Computed values

## HfZrSi2O8 in No. 111
WC results
E_f: -2.66 eV per atom

## SrCaCuO2F2 in No. 63
r2SCAN+rVV10 results
E_f: -2.96 eV per atom

## MgCdZn2O4 in No. 65
rSCAN results
remark: doubtful: it includes the strain energy of another functional's geometry
E_f: -1.81 eV per atom

## FePd9Zn2 in No. 123
DFT (PBEsol) results
E_f: -0.24 eV per atom

## SnWSe4 in No. 12
rVV10 results
E_f: -0.24 eV per atom

## Ba3In2Ge4 in C2/m
PET-OMAD-S (machine-learned potential) results
E_f: -0.52 eV per atom

## Sr3Al2Sn4 in No. 12
PET-OMat-S (machine-learned potential) results
E_f: -0.46 eV per atom

## SrPd2In in No. 51
WC results
remark: doubtful: it includes the strain energy of another functional's geometry
E_f: -0.64 eV per atom

## Ti2MnRh2NiGa2 in P-4m2
AM05 results
remark: doubtful: it includes the strain energy of another functional's geometry
E_f: -0.69 eV per atom

## SiBr3At in No. 31
PET-MAD-S 1.6+D3(BJ) (machine-learned potential) results
E_f: -0.92 eV per atom

## B2S3 in No. 152
r2SCAN meta-GGA results
E_f: -0.39 eV per atom
experiment: B2S3 (phase not stated): formation enthalpy = -238 kJ/mol (298 K)

## MnBi2O6 in No. 162
r2SCAN+rVV10 results
remark: doubtful: it includes the strain energy of another functional's geometry
E_f: -1.20 eV per atom

## Re3S4Se2 in P3m1
DFT-LDA results
remark: doubtful: it includes the strain energy of another functional's geometry
E_f: -0.32 eV per atom

## Ba2Hg2AsSbF2 in No. 99
DFT (PBEsol) results
E_f: -1.75 eV per atom

## Li2NbVTe4 in No. 187
r2SCAN meta-GGA results
E_f: -0.70 eV per atom

## Cd3AlGa2Bi3Te3 in Cm, Cm order with 56% unlike pairs
r2SCAN meta-GGA results
E_f: -0.27 eV per atom